DFT results

DD-RSH-CAM predicts that a Cd<sub>Ga</sub> center in GaAs has a distance between Cd and its nearest neighbor As in the 0 charge state of 2.55 Å, a cadmium displacement from the lattice site in the 0 charge state of 0.02 Å, a distance between Cd and its nearest neighbor As in the -1 charge state of 2.54 Å and a cadmium displacement from the lattice site in the -1 charge state of 0.03 Å.